| Crystal | Space group | Case | Method | Remark | Result |
|---|---|---|---|---|---|
| diamond cubic silicon | - | gold–iron complex (Au_Si–Fe_i), charge +1, spin 1, about Cs symmetry, nucleus: Si with 3 Si at 2.36 to 2.38 Å, 1 Au at 2.49 Å and 1 Fe at 2.57 Å, 2.57 Å from the atom with the most spin, mean of 2 alike | HSE06 | may be spin-contaminated; the isotropic part lacks core polarization | ²⁹Si HFC Axx (principal value of smallest magnitude) 4.70 MHz; intermediate-magnitude principal value of the ²⁹Si hyperfine tensor 12.3 MHz; largest-magnitude principal value of the ²⁹Si hyperfine tensor 28.7 MHz |
| indium phosphide | F-43m, #216 | knocked-on phosphorus atom, 144-atom simulation box at 0 K, 4 bonded In neighbours, knock-on along [-0.2 -1 -0.57] at 29° to the direction towards one of them, In atom 2.2 Å forward along the recoil axis and 1.2 Å off it | r2SCAN molecular dynamics | not checked against measurements | displacement threshold Td for residual damage of any type 13.7 eV; Ed (Frenkel defect, not necessarily of the primary knock-on atom) 13.7 eV |
| a single Bi adatom on monolayer WS2 | - | - | transition-state theory on r2SCAN+rVV10 | this method missed its lab check on barriers; the prefactor is assumed, and may be tenfold off; only a scale, as the barrier is under 3 kT | surface-diffusion hop rate per path, lowest-barrier direction, 25 °C 3.5e+12 s⁻¹; surface-diffusion hop rate per path, lowest-barrier direction, 100 °C 4.9e+12 s⁻¹; surface-diffusion hop rate per path, lowest-barrier direction, 250 °C 7.8e+12 s⁻¹; surface-diffusion hop rate per path, lowest-barrier direction, 400 °C 1.1e+13 s⁻¹ |
| the reaction NiCp2* → Ni(cyclo[CCHCHCHCH])(Cp)* + H* on Ni/Si-terminated NiSi(111) precovered with 3.9 I per nm² | - | 1.54 nm² cell | RPBE//rev-vdW-DF2 | any barrier to entering the layer is left out | ETS relative to the gas-phase reactant 1.38 eV |
| LiF(100) | - | ligand transfer F* + WCl6 → Cl* + WFCl5, which hands Cl to a top Li atom (originally bonded to 5 F), 1.18 nm² cell | r2SCAN+rVV10 | this method missed its lab check on barriers; a higher saddle may lie on the way; a lower path may exist | Ea from the adsorbed state 1.25 eV; energy of the TS referenced to the separated reactants 0.80 eV; reverse barrier from the adsorbed products 1.30 eV; overall energy barrier, desorption included (largest energy rise from any state to any later state) 1.25 eV |
| bare wurtzite ZnO(10-10) | - | Ga atom (in C2H6Ga; bonded to 2 C, and to 2 O of the surface) of the adsorbed product of the step GaMe3 → GaMe2* + Me*, coverage 0.75 per nm² | PBEsol ΔSCF on r2SCAN+rVV10 geometries | its lab check passed, but had no case like this; its calibration, in a metal, may not carry over; the product may have lower forms | Ga 2p3/2 core-level binding energy (CLBE, from the surface's pre-adsorption vacuum level, aligned to one measured peak) 1122.16 eV |
| an O vacancy with added H near the interface of amorphous HfO2 on amorphous Al2O3 | - | 0.9 Å into the amorphous Al2O3 from interface 1 | HSE06 | one site in one model; a metastable level; the passivant doesn't stay bonded at the defect; a nearby site is lower; a lower state of another sort isn't counted; includes a wider rearrangement of the stack; its depth differs with its charge; this method missed its lab check | (+3/+2) charge transition level above the a-HfO2 VBM 4.02 eV |
| *NH3 → *NH2 + *H on NH*-precovered Ru(10-15), 8.9 NH* nm⁻² | - | surface cell area 1.35 nm² | harmonic transition-state theory on optB88-vdW//rev-vdW-DF2 | the same calculation in rev-vdW-DF2 missed its lab check on clean surfaces' barriers | log10 of the rate constant of the forward reaction in s⁻¹ at 200 °C 1.8; log10 of the rate constant of the forward reaction in s⁻¹ at 300 °C 4.0; log10 of the rate constant of the forward reaction in s⁻¹ at 400 °C 5.5; log10 of the site-normalized backward rate constant in s⁻¹ at unit coverages, 300 °C 0.5; log10 of the reactive sticking coefficient at 300 °C, neglecting site blocking by the layer -5.8 |
| Si on C's site near the interface of nitrided SiO2 on the polar faces of 4H-SiC | - | 6.4 Å into the 4H-SiC from interface 1, the Si face, (0001), of 4H-SiC against nitrided SiO2, at a site bonded to 4 Si | r2SCAN | one site in one model; the same calculation in HSE06 missed its lab check | E(+1/0) − EV in terms of the 4H-SiC valence band edge 0.16 eV |
| A-lanthanum oxide | - | iron substitutional on lanthanum (Fe_La), charge +1, spin 3, about Cs symmetry, nucleus: Fe with 4 O at 1.90 to 1.92 Å, part of the defect and with the most spin | DD-PBE0 on HSE06 geometries | - | N↑ − N↓ in the atom's Voronoi cell 4.163 electrons |
| single In atom adsorbed on Zr(0001) | - | - | PBEsol | the same calculation in r2SCAN+rVV10 missed its lab check on metal adatoms | adatom binding energy relative to the free atom (negative = bound) -3.203 eV |
| vanadium disilicide | P6222, #180 | phosphorus in an interstitial position (P_i), in equilibrium with P2 at 1 bar, compound phases excluded | RPBE on rescaled r2SCAN geometries | not checked against measurements | log₁₀ solubility of P (P/host atomic ratio) at 100 °C -49.5; log₁₀ solubility of P (P/host atomic ratio) at 400 °C -29.9; log₁₀ solubility of P (P/host atomic ratio) at 800 °C -20.8 |
| dicobalt silicide | Pnma, #62 | random distribution of Co on the Si sublattice, defects on 12.0 out of 100 sites in the crystal or 36% of silicon positions, ferromagnetic start, no atomic motion, orientational average, majority and minority spins conducting in parallel | r2SCAN + Kubo-Greenwood on PBEsol geometries | may be somewhat high, as the method gives the perfect crystal a resistivity too; spin mixing could raise it; unreliable and perhaps mostly an artifact, as the method gives even the perfect crystal a sizable resistivity; the host has few or slow carriers, so it may be off severalfold; functionals differ widely on it; any ferromagnetism of this host is weak, and may not be real; this functional tends to overestimate metals' moments | ρ0 65.1 uOhm cm; residual electrical resistivity normalized by defect concentration 5.4 μΩ cm per % of sites |
| α-quartz germanium dioxide | - | hafnium–hafnium complex (Hf_Ge–Hf_Ge), charge +1, spin 1/2, about C1 symmetry, nucleus: Ge with 4 O at 1.72 to 1.75 Å, 3.68 Å from the atom with the most spin | PBEsol on HSE06 geometries | a lower, rearranged state exists | N↑ − N↓ in the atom's Voronoi cell -0.001 electrons |
| amorphous phase of In-Ga-Zn-O with 1:2:1 cation stoichiometry | - | O atom (bonded to 1 In, 1 Ga and 1 Zn at 1.82 to 2.09 Å), non-defective cell, melt-quench realization 6 | HSE06 on r2SCAN geometries | such values missed their lab check; a learned potential made the glass | oxygen-17 quadrupolar coupling C_Q 5.08 MHz |
| amorphous Ga2O3 | - | O atom (bonded to 3 Ga; 2.96 Å from the defect) at interstitial H (charge -1; as H on metal; nearest metals Ga at 1.5 Å, Ga at 2.5 Å, Ga at 2.8 Å, Ga at 3.2 Å and Ga at 3.4 Å) | LAK on r2SCAN geometries | such values missed their lab check; a learned potential made the glass; usually not the lowest form at this charge | oxygen-17 quadrupolar coupling C_Q 6.03 MHz |